1. Σ21 (541)[-111] symmetric tilt grain boundary in bcc Mo: PBEsol + Landauer transport (remark: the same calculation in r2SCAN missed its lab check) specific resistance 0.695 fΩ m², mean electron reflection probability 45.8 %, Landauer conductance per area 0.6594 ×10¹⁵ S/m²